Within WC, ZrW2N3 (P-3m1) (on the lattice of ZrNb2N3) is found to have a D(E) averaged from about 0.2 eV below to about 0.2 eV above EF of 0.465 states/eV per atom.
In2Al2N3P (Pmm2) (+1.5% biaxial strain in the (001) plane) was studied in r2SCAN meta-GGA, where its D(E) averaged from about 0.2 eV below to about 0.2 eV above EF equals 0.054 states/eV per atom, its strain energy per atom equals 2.965 meV/atom and its direction-averaged in-plane stress σip (positive for tension) equals 2.111 GPa.